First-principles data

amorphous Si86B14 oxynitride with 5% N / r²SCAN with HSE06's shift (remark: a learned potential made the glass) / theoretical Tauc bandgap Eg: 7.03 eV / index of refraction at 633 nm: 1.496
non-crystalline La0.35Te0.65O1.825 / r²SCAN+rVV10 (remark: a learned potential made the glass) / mass density: 5.515 g/cm3 / E-modulus: 40.6 GPa / average cation coordination: 4.98 / average bond length: 2.240 Å / formation energy relative to the pure elements: -2.01 eV/atom
amorphous Hf60Zr28Si12 oxide / r²SCAN with HSE06's shift (remark: a learned potential made the glass) / theoretical Tauc bandgap Eg: 5.33 eV / index of refraction at 633 nm: 2.071
non-crystalline Nb0.5Ta0.34Zr0.16O2.42 / DFT (r2SCAN) (remark: a learned potential made the glass) / static dielectric constant ε0: 23.3
amorphous Ge37Si13Se31Te19 / hybrid DFT (HSE06) (remark: a learned potential made the glass) / theoretical band gap (tail states excluded): 1.69 eV
non-crystalline Ge5Sb17Se46Te32 / r²SCAN+rVV10 (remark: a learned potential made the glass) / mass density: 5.184 g/cm3 / E-modulus: 17.2 GPa / average bond length: 2.632 Å / formation energy relative to the pure elements: -0.0537 eV/atom
non-crystalline As34Ga24Se42 / DFT (r2SCAN) (remark: a learned potential made the glass) / static dielectric constant ε0: 13.9
non-crystalline Ta0.7Ti0.19Si0.11O2.35 / r²SCAN+rVV10 (remark: a learned potential made the glass) / mass density: 6.318 g/cm3 / E-modulus: 78.2 GPa / average cation coordination: 5.29 / average bond length: 1.910 Å / formation energy relative to the pure elements: -3.05 eV/atom
non-crystalline Si0.77Ca0.23OxNy (N/(N+O) = 0.18) / DFT (r2SCAN) (remark: a learned potential made the glass) / static dielectric constant ε0: 7.03
non-crystalline Hf0.5La0.5OxNy (N/(N+O) = 0.5) / r²SCAN+rVV10 (remark: a learned potential made the glass) / mass density: 7.793 g/cm3 / E-modulus: 97.8 GPa / average cation coordination: 5.70 / average bond length: 2.326 Å / formation energy relative to the pure elements: -2.65 eV/atom
non-crystalline Hf0.69Ti0.31O2 / r²SCAN+rVV10 (remark: a learned potential made the glass) / mass density: 7.787 g/cm3 / E-modulus: 145 GPa / average cation coordination: 6.17 / average bond length: 2.060 Å / formation energy relative to the pure elements: -3.60 eV/atom
non-crystalline Hf0.67Mg0.33O1.67 / r²SCAN+rVV10 (remark: a learned potential made the glass) / mass density: 7.998 g/cm3 / E-modulus: 145 GPa / average cation coordination: 5.90 / average bond length: 2.089 Å / formation energy relative to the pure elements: -3.53 eV/atom
non-crystalline Al0.56La0.44O1.5 / DFT (r2SCAN) (remark: a learned potential made the glass) / static dielectric constant ε0: 15.3
non-crystalline Hf0.53Ti0.25Sr0.22O1.78 / DFT (r2SCAN) (remark: a learned potential made the glass) / static dielectric constant ε0: 18.5
non-crystalline Ge15S21Se64 / DFT (r2SCAN) (remark: a learned potential made the glass) / static dielectric constant ε0: 6.85
amorphous Al69B31 oxynitride with 34% N / DFT (r2SCAN) (remark: a learned potential made the glass) / static dielectric constant ε0: 8.04